Calculated properties

compound  theory  Hirshfeld charge on the less positive Si at the reaction site in the product [e]  Hirshfeld charge on the more positive Si at the reaction site in the product [e]
gas-phase insertion reaction of SiF2 with SiCl(CH3)3 giving CH3Si(CH3)2SiClF2  ωB97X-D3(BJ)  0.30  0.39